Relaxed structures from a DFT study of a Si vacancy near the interface of ZrO2/SiO2 on Si(001)

They can include metastable forms and reference structures, such as a clean host or a free molecule. Learned potentials proposed many of the starting structures, and made any amorphous part.

A periodic cell (H4O130Si121Zr33, charge +2), relaxed in HSE06:
288
Lattice="10.8885 0 0 0 10.8885 0 1.0815 -0.3679 38.1182" pbc="T T T"
O 3.037 8.191 0.005
O 2.878 2.644 0.213
Si 4.049 3.775 0.308
O 8.341 8.035 0.286
Si 9.476 9.195 0.3
Si 1.606 1.655 0.424
Si 2.017 6.979 0.378
Si 7.211 6.899 0.521
Si 4.123 9.319 0.462
Si 7.521 1.726 0.582
Si 9.189 3.496 0.647
Si 0.257 8.064 1.57
Si 2.832 10.865 1.646
Si 5.684 2.696 1.683
Si 3.03 5.381 1.731
Si 8.484 10.83 1.738
Si 8.309 5.3 1.831
Si 5.644 8.111 1.782
Si 0.111 2.67 1.877
Si 4.284 1.291 3.006
Si 9.797 6.705 3.021
Si 1.542 9.442 3.027
Si 1.571 4.069 3.087
Si 7.047 9.487 3.077
Si 9.792 1.203 3.218
Si 6.938 4.006 3.194
Si 4.346 6.71 3.151
Si 2.935 2.65 4.397
Si 2.918 8.092 4.414
Si 8.415 8.074 4.394
Si 5.636 10.818 4.413
Si 8.358 2.602 4.473
Si 0.22 5.389 4.464
Si 0.26 10.739 4.519
Si 5.649 5.372 4.558
Si 6.998 1.242 5.82
Si 1.613 1.276 5.807
Si 4.261 3.982 5.826
Si 9.738 3.991 5.803
Si 1.575 6.741 5.81
Si 7.068 6.738 5.827
Si 4.296 9.44 5.793
Si 9.748 9.393 5.827
Si 0.213 2.618 7.155
Si 5.65 2.623 7.152
Si 2.925 5.372 7.161
Si 8.398 5.353 7.194
Si 0.207 8.047 7.196
Si 5.667 8.08 7.169
Si 2.949 10.799 7.178
Si 8.371 10.752 7.166
Si 9.728 1.242 8.51
Si 4.33 1.267 8.529
Si 1.561 4.019 8.501
Si 7.002 3.973 8.518
Si 4.303 6.706 8.534
Si 1.575 9.416 8.525
Si 9.745 6.703 8.585
Si 7.055 9.38 8.568
Si 2.933 2.645 9.819
Si 8.369 2.62 9.864
Si 5.66 5.33 9.896
Si 11.116 5.345 9.911
Si 2.958 8.082 9.895
Si 11.051 10.728 9.864
Si 5.689 10.777 9.87
Si 8.364 7.995 10.005
Si 1.585 1.235 11.081
Si 9.733 3.963 11.216
Si 4.378 9.423 11.242
Si 7.082 1.209 11.276
Si 4.26 4.026 11.27
Si 1.581 6.739 11.258
Si 9.704 9.419 11.34
Si 6.99 6.569 11.386
Si 2.998 -0.012 12.434
Si 5.406 2.337 12.411
Si 11.092 2.499 12.427
Si 8.435 5.216 12.741
Si 2.89 5.376 12.659
Si 5.708 8.075 12.677
Si 11.121 8.076 12.654
Si 8.349 -0.124 12.775
Si 1.446 3.926 13.757
Si 1.621 9.593 13.805
O 7.861 4.099 13.897
Si 9.749 1.331 13.988
Si 9.763 6.698 14.021
Si 4.107 6.938 14.004
Si 4.259 1.236 14.081
Si 7.006 9.382 14.2
Si 8.853 3.27 14.988
Si 10.687 4.858 15.098
Si 0.519 0.193 15.24
Si 2.591 2.516 15.174
Si 3.213 8.791 15.309
Si 5.12 10.303 15.324
Si 8.26 7.766 15.506
Si 5.523 6.216 15.647
O 1.566 1.361 15.685
O 7.042 6.635 15.746
O 8.049 2.747 16.306
H 0.491 5.202 16.34
O 3.018 3.365 16.483
O 11.165 10.238 16.611
H 5.405 -0.147 16.717
O 2.447 8.651 16.757
O 4.953 5.622 16.976
O 8.842 8.053 16.999
Si 1.244 9.383 17.624
Si 7.83 2.895 17.935
O 6.418 3.706 17.955
O 10.029 5.958 18.047
Si 2.556 3.388 18.055
O 1.06 4.014 18.183
Si 5.246 4.732 18.335
Si 9.742 7.53 18.282
O 11.171 8.277 18.271
O 9.238 3.547 18.425
O 2.642 1.887 18.589
Si 10.494 4.554 18.739
O 1.944 10.284 18.747
O 7.487 1.583 18.802
O 3.78 4.208 18.752
O 5.878 5.682 19.447
Si 2.047 0.781 19.604
O 8.954 7.799 19.676
O 11.444 1.297 19.965
O 6.629 10.216 19.952
Si 7.496 0.698 20.196
O 10.675 4.802 20.293
O 9.083 0.401 20.426
O 2.941 0.629 20.918
Si 6.382 5.297 20.957
Si 10.347 1.107 21.121
O 7.824 4.624 21.127
Si 9.187 8.081 21.279
Zr 5.993 8.943 21.338
O 7.007 1.367 21.578
O 5.297 4.239 21.552
O 6.39 6.774 21.619
O 10.409 9.003 21.565
O 3.284 5.843 21.747
O 10.027 2.503 21.93
Zr 9.693 4.541 21.948
O 4.172 8.316 21.941
O 9.297 6.687 22.14
O 7.864 8.719 22.065
O 2.86 3.232 22.235
O 1.578 7.767 22.212
Si 3.896 4.45 22.299
O 10.94 0.329 22.411
Si 3.046 7.271 22.455
O 5.389 10.386 22.615
Zr 3.147 1.109 22.852
O 11.283 4.888 23.232
Zr 0.692 9.286 23.173
O 2.574 10.035 23.34
Zr 6.59 0.985 23.538
Zr 7.581 6.762 23.455
O 4.886 2.032 23.649
O 1.575 1.881 23.771
O 3.848 4.679 23.942
O 6.476 5.126 23.925
O 8.405 2.095 24.032
O 8.857 4.97 24.019
Zr 10.422 1.598 24.061
O 3.366 7.296 24.117
O 5.895 7.723 24.18
Zr 4.448 9.302 24.219
Zr 1.845 3.898 24.251
O 11.481 7.902 24.741
O 10.652 -0.207 24.84
Zr 10.433 6.105 24.844
O 8.754 7.543 24.895
O 6.25 10.279 24.924
O 3.714 0.393 25.143
Zr 7.504 3.709 25.142
Zr 5.038 6.017 25.103
O 11.005 3.141 25.343
O 6.588 1.779 25.58
O 1.39 5.553 25.553
Zr 4.551 2.264 25.815
O 2.716 3.072 25.966
O 5.589 4.091 26.035
Zr 2.154 7.386 26.122
O 3.724 8.845 26.113
O 6.727 6.322 26.441
O 3.762 6.108 26.627
O 8.615 9.828 26.621
O 9.796 6.061 26.714
Zr 6.821 -0.175 26.827
Zr 8.312 7.651 26.907
Zr 10.533 10.478 26.907
O 1.484 0.842 26.982
O 7.995 3.805 27.033
O 1.295 9.182 26.994
Zr 3.037 10.529 27.028
O 9.943 1.52 27.14
Zr 0.945 2.784 27.253
O 4.729 0.938 27.429
O 6.506 8.895 27.672
Zr 6.515 4.967 28.024
O 9.984 7.997 28.145
O 1.907 6.929 28.176
O 7.27 1.191 28.268
O 10.397 3.972 28.323
O 2.267 3.811 28.431
Zr 8.899 2.532 28.532
O 4.932 3.707 28.577
Zr 3.366 5.525 28.626
O 8.039 6.232 28.68
Zr 9.971 5.919 28.884
O 5.216 6.443 28.968
O 2.811 9.739 28.998
O 10.645 10.388 29.001
Zr 0.847 8.565 29.119
Zr 5.621 1.92 29.339
O 0.9 1.929 29.513
Zr 5.795 8.383 29.527
O 7.313 3.497 29.554
O 5.42 10.537 29.791
O 3.74 1.55 30.015
Zr 2.359 3.005 30.34
O 11.066 6.997 30.255
O 9.247 1.881 30.418
O 2.885 5.144 30.504
O 7.394 8.255 30.538
Zr 10.901 0.525 30.738
Zr 3.625 10.401 30.665
O 9.569 4.655 30.944
O 0.939 9.402 31.031
O 4.457 8.528 31.059
O 5.873 2.508 31.412
Zr 7.938 3.268 31.564
O 1.964 0.901 31.761
O 1.092 3.72 31.844
Si 7.726 8.448 32.106
O 3.553 3.434 32.203
Si 10.611 4.523 32.158
O 7.094 4.95 32.274
Zr 11.177 7.92 32.313
O 9.898 0.109 32.438
O 2.443 7.248 32.428
O 9.192 7.903 32.367
O 7.471 9.992 32.486
Zr 2.55 5.218 32.623
Si 4.849 2.623 32.677
O 7.856 1.744 32.818
O 11.258 5.86 32.777
O 6.548 7.617 32.94
O 3.21 9.873 32.865
Si 8.432 0.271 33.092
Si 2.75 0.509 33.148
O 4.256 1.154 33.053
O 4.766 5.984 33.149
Zr 4.088 7.998 33.146
O 9.836 3.615 33.295
Si 6.41 5.973 33.283
O 5.438 3.308 34.039
O 11.197 8.71 34.143
O 1.931 0.801 34.477
O 2.448 5.222 34.585
O 8.299 0.073 34.716
O 7.212 5.853 34.703
Si 10.026 3.438 34.94
O 3.437 7.628 35.009
O 11.543 2.885 35.325
O 8.842 2.494 35.472
O 9.653 4.896 35.522
O 9.278 7.446 35.474
Si 1.98 1.933 35.638
O 3.513 2.506 35.556
Si 5.136 2.766 35.556
Si 2.467 6.46 35.617
Si 10.771 8.117 35.568
Si 7.851 1.235 35.736
O 6.24 1.56 35.698
Si 8.501 6.042 35.676
O 11.856 6.983 35.944
O 5.452 3.736 36.841
O 10.807 9.175 36.84
O 1.896 1.208 37.095
O 2.894 5.861 37.078
O 8.17 0.755 37.245
O 7.868 5.962 37.178
H 10.762 3.563 37.447
H 5.866 9.526 37.381

A periodic cell (H4O130Si121Zr33, charge -2), relaxed in HSE06:
288
Lattice="10.8885 0 0 0 10.8885 0 1.0815 -0.3679 38.1182" pbc="T T T"
O 2.844 2.704 0.136
O 8.309 8.095 0.196
Si 4.022 3.825 0.313
Si 9.451 9.247 0.3
Si 1.591 1.706 0.441
Si 1.993 7.033 0.407
Si 7.192 6.96 0.523
Si 4.087 9.365 0.457
Si 7.495 1.774 0.607
Si 9.16 3.548 0.646
Si 2.812 0.03 1.648
Si 0.228 8.124 1.576
Si 8.464 -0.007 1.747
Si 5.654 2.753 1.682
Si 3.014 5.437 1.741
Si 8.293 5.367 1.819
Si 5.619 8.171 1.773
Si 0.092 2.737 1.873
Si 4.251 1.357 3.012
Si 9.766 6.773 3.028
Si 1.511 9.512 3.031
Si 1.543 4.135 3.097
Si 7.014 9.549 3.082
Si 9.767 1.275 3.22
Si 6.908 4.084 3.177
Si 4.328 6.776 3.157
Si 5.608 0.005 4.417
Si 2.908 2.718 4.409
Si 8.383 8.141 4.403
Si 2.895 8.167 4.412
Si 8.328 2.69 4.463
Si 0.194 5.468 4.469
Si 0.235 10.817 4.524
Si 5.631 5.438 4.562
Si 6.956 1.349 5.809
Si 1.582 1.354 5.822
Si 4.235 4.058 5.831
Si 9.708 4.075 5.806
Si 1.547 6.827 5.81
Si 7.04 6.807 5.84
Si 4.262 9.519 5.796
Si 9.709 9.481 5.824
Si 8.332 -0.022 7.138
Si 2.926 -0.002 7.193
Si 5.61 2.707 7.177
Si 11.076 2.714 7.163
Si 8.374 5.429 7.211
Si 2.892 5.45 7.156
Si 11.069 8.144 7.19
Si 5.637 8.162 7.165
Si 9.677 1.35 8.501
Si 1.547 4.099 8.516
Si 6.973 4.057 8.541
Si 4.271 6.78 8.525
Si 1.538 9.514 8.535
Si 6.997 9.523 8.526
Si 4.279 1.356 8.568
Si 9.731 6.804 8.582
Si 5.673 -0.001 9.895
Si 11.016 -0.025 9.857
Si 8.309 2.668 9.899
Si 2.931 2.781 9.883
Si 5.614 5.416 9.902
Si 11.097 5.431 9.912
Si 2.917 8.153 9.885
Si 8.33 8.165 9.915
Si 1.508 1.378 11.113
Si 9.63 4.123 11.186
Si 4.316 9.507 11.219
Si 6.924 1.363 11.342
Si 4.354 4.016 11.336
Si 7.009 6.746 11.251
Si 1.58 6.804 11.285
Si 9.663 9.551 11.307
Si 2.928 0.074 12.419
Si 10.986 2.698 12.438
Si 8.195 5.285 12.635
Si 3.014 5.475 12.638
Si 5.661 8.122 12.615
Si 11.051 8.169 12.607
Si 8.265 -0.021 12.747
Si 5.835 2.854 12.801
Si 1.491 4.063 13.718
Si 1.588 9.628 13.745
Si 4.295 1.341 13.837
Si 9.598 6.776 13.816
Si 9.564 1.549 13.965
Si 4.426 6.77 14.118
Si 6.94 9.405 14.172
Si 2.623 2.508 15.01
Si 10.869 5.258 15.02
Si 0.44 0.309 15.129
Si 3.252 8.731 15.195
Si 5.029 10.4 15.181
Si 8.46 3.335 15.277
O 7.169 4.372 15.422
Si 6.378 5.824 15.433
Si 8.054 7.615 15.424
O 1.528 1.435 15.602
O 9.788 4.206 15.725
H 0.757 5.925 16.097
O 3.098 3.32 16.363
O 11.112 10.344 16.535
H 5.301 -0.078 16.594
O 8.14 2.326 16.558
O 2.413 8.701 16.672
O 5.553 5.726 16.883
O 8.694 7.875 16.991
Si 1.201 9.441 17.465
Si 2.671 3.457 17.898
Si 7.911 2.773 18.076
O 1.148 4.049 18.095
O 10.098 5.942 18.11
O 6.538 3.621 18.197
Si 5.438 4.801 18.179
Si 9.719 7.51 18.188
O 11.094 8.363 18.168
O 3.901 4.351 18.51
O 2.732 2.01 18.622
O 9.304 3.485 18.577
O 1.894 10.35 18.641
Si 10.579 4.509 18.672
O 7.579 1.503 19.013
Si 2.068 0.83 19.475
O 5.919 5.687 19.462
O 9.02 7.764 19.69
O 0.588 1.351 19.935
O 6.72 10.11 20.056
Si 7.595 0.58 20.309
O 10.795 4.711 20.274
O 9.175 0.265 20.583
O 2.939 0.605 20.836
Si 6.393 5.207 20.919
Si 10.456 1.06 21.121
O 7.849 4.573 21.188
Si 9.222 8 21.276
Zr 6.027 8.797 21.328
O 5.313 4.149 21.547
O 7.094 1.251 21.693
O 6.37 6.653 21.677
O 10.378 8.964 21.703
O 3.293 5.775 21.775
Zr 9.766 4.492 21.852
O 10.073 2.42 21.988
O 4.188 8.246 22.013
O 7.874 8.566 22.094
O 2.854 3.179 22.218
O 9.361 6.601 22.151
O 1.594 7.708 22.248
Si 3.916 4.374 22.283
O 11.171 0.314 22.383
Si 3.056 7.197 22.484
O 5.474 10.245 22.642
Zr 3.107 1.053 22.736
O 11.304 4.819 23.245
Zr 0.732 9.247 23.2
Zr 7.606 6.634 23.428
O 2.639 9.992 23.354
Zr 6.6 0.873 23.572
O 4.859 1.891 23.634
O 1.639 1.843 23.833
O 3.882 4.577 23.942
Zr 10.465 1.564 24.028
O 6.491 5.013 23.964
O 8.441 2.003 24.102
O 8.877 4.897 24.055
O 3.369 7.203 24.151
O 5.912 7.61 24.208
Zr 4.482 9.211 24.22
Zr 1.871 3.847 24.258
Zr 10.446 6.05 24.828
O 11.5 7.854 24.773
O 10.666 10.638 24.826
O 8.754 7.47 24.892
O 6.258 10.177 24.977
Zr 7.538 3.627 25.15
Zr 5.055 5.929 25.117
O 3.741 0.3 25.24
O 11.02 3.074 25.357
O 6.58 1.702 25.593
O 1.394 5.492 25.566
Zr 4.54 2.183 25.787
O 2.731 3.033 26.003
O 5.609 4.012 26.082
Zr 2.167 7.324 26.138
O 3.731 8.762 26.139
O 6.727 6.276 26.47
O 3.771 6.029 26.646
O 8.632 9.781 26.632
O 9.809 6.018 26.714
Zr 6.838 -0.218 26.85
Zr 8.327 7.591 26.891
Zr 10.553 10.436 26.902
O 1.5 0.788 27.006
O 1.308 9.136 27.014
Zr 3.062 10.466 27.044
O 8.013 3.754 27.052
O 9.959 1.469 27.17
Zr 0.964 2.732 27.259
O 4.738 0.926 27.472
O 6.51 8.862 27.696
Zr 6.524 4.916 28.029
O 9.996 7.952 28.145
O 1.919 6.882 28.194
O 7.284 1.153 28.294
O 10.415 3.931 28.329
Zr 8.916 2.495 28.546
O 2.267 3.771 28.455
O 4.929 3.703 28.636
Zr 3.385 5.475 28.647
O 8.055 6.183 28.684
Zr 9.986 5.88 28.881
O 5.226 6.416 28.989
O 2.821 9.684 29.037
O 10.647 10.345 29.007
Zr 0.852 8.524 29.131
Zr 5.619 1.889 29.343
O 0.903 1.886 29.529
Zr 5.794 8.348 29.54
O 7.32 3.457 29.563
O 5.429 10.514 29.815
O 3.74 1.52 30.032
O 11.071 6.958 30.259
O 9.258 1.852 30.434
Zr 2.356 2.972 30.359
O 2.879 5.112 30.523
O 7.399 8.231 30.543
Zr 10.9 0.485 30.748
Zr 3.634 10.375 30.688
O 9.57 4.631 30.931
O 0.923 9.369 31.045
O 4.465 8.504 31.077
O 5.862 2.496 31.417
Zr 7.935 3.246 31.573
O 1.96 0.867 31.77
O 1.079 3.685 31.855
Si 7.726 8.417 32.113
O 3.537 3.4 32.22
Si 10.6 4.497 32.157
O 7.088 4.936 32.259
Zr 11.178 7.893 32.336
O 2.437 7.22 32.433
O 9.19 7.864 32.362
O 9.891 0.09 32.451
O 7.477 9.959 32.498
Zr 2.539 5.189 32.648
Si 4.844 2.6 32.688
O 7.838 1.71 32.799
O 11.252 5.828 32.779
O 6.541 7.592 32.938
O 3.204 9.847 32.876
O 4.257 1.12 33.039
Si 8.425 0.249 33.111
O 4.762 5.959 33.15
Si 2.746 0.485 33.162
Zr 4.083 7.97 33.164
O 9.801 3.603 33.28
Si 6.406 5.946 33.286
O 5.437 3.297 34.034
O 11.18 8.721 34.129
O 1.923 0.787 34.479
O 2.448 5.227 34.596
O 8.275 0.072 34.727
O 7.211 5.835 34.693
Si 10.005 3.436 34.942
O 3.424 7.623 35.003
O 11.527 2.878 35.276
O 8.806 2.498 35.433
O 9.264 7.453 35.427
O 3.494 2.514 35.502
O 9.642 4.905 35.493
Si 1.966 1.934 35.642
Si 5.118 2.777 35.57
Si 2.45 6.464 35.643
Si 10.749 8.138 35.572
O 6.215 1.559 35.688
Si 8.492 6.053 35.685
Si 7.827 1.239 35.757
O 11.83 6.986 35.897
O 5.435 3.77 36.815
O 10.802 9.205 36.811
O 1.879 1.228 37.087
O 2.864 5.892 37.096
O 8.163 0.784 37.25
O 7.854 5.993 37.166
H 10.697 3.575 37.414
H 5.812 9.568 37.358
O 4.086 7.869 38.081
